First-principles data

antipolar orthorhombic (Pbca) Hf0.5Zr0.5O2 with Sn on 6.25% of cation sites and uncompensated O vacancies on 1.56% of O sites, stress-free, one quasi-random Hf15Zr15Sn2O63 cell | r2SCAN+rVV10 | mean Bader net atomic charge on tin: 2.04 e | mean Bader net atomic charge on hafnium: 2.73 e | mean Bader net atomic charge on zirconium: 2.69 e | mean Bader net atomic charge on oxygen: -1.35 e
monoclinic (P21/c) ZrO2 with Sn on 25% of the cation sites, stress-free, one quasi-random Zr24Sn8O64 cell | r2SCAN+rVV10 | mean Bader net atomic charge on tin: 2.60 e | mean Bader net atomic charge on zirconium: 2.69 e | mean Bader net atomic charge on oxygen: -1.33 e